| compound | symmetry | system | method | remark | surface energy [J/m²] | lab value |
|---|---|---|---|---|---|---|
| Cd3HgSeTe3 (11-20) surface | R3m, rhombohedral | 4.5 Å film | PBE | doubtful: it includes the strain energy of another functional's geometry | 0.20 | - |
| Sr2FeO3Cl (100) surface | P4/nmm, tetragonal | 9.7 Å film | MACE-MPA-0 (machine-learned potential) | not the ground state | 0.79 | - |
| Mn2CoNi (110) surface | P4/mmm, tetragonal | 4.0 Å film | CHGNet 0.3.0 (machine-learned potential) | - | 1.27 | - |
| PtPdSi (100) surface | I-4m2, tetragonal | 12.1 Å film | MACE-MPA-0 (machine-learned potential) | doubtful | 1.29 | - |
| CdMnTe2 (11-20) surface | P-3m1, trigonal | 4.2 Å film | PET-OMat-S (machine-learned potential) | - | 0.04 | - |
| wakefieldite (YVO4) | - | (110) face, 10.0 Å film | PET-OMAD-S (machine-learned potential) | - | 0.81 | - |
| L11 NiCu (10-10) surface | - | 3.6 Å film | PBEsol | - | 2.33 | - |
| ilmenite NaSbO3 (10-11) surface | R-3, rhombohedral | 4.5 Å film | r2SCAN | doubtful: it includes the strain energy of another functional's geometry | 0.97 | - |
| cubic BN (110) surface | - | 7.7 Å film | PBE | - | 2.77 | - |
| CaAgP (10-10) surface | P-62m, hexagonal | 6.0 Å film | PET-MAD-S 1.6+D3(BJ) (machine-learned potential) | - | 1.38 | - |
| TaNb3V2C6 (100) surface | C2/m, monoclinic | 4.6 Å film | PBEsol | - | 3.38 | - |
| hcp Al (10-10) surface | - | 9.8 Å film | PW91 | doubtful: it includes the strain energy of another functional's geometry | 0.76 | Al (fcc, Fm-3m): mean surface energy = 1.169 J/m² (polycrystal, ultrasonic measurement) |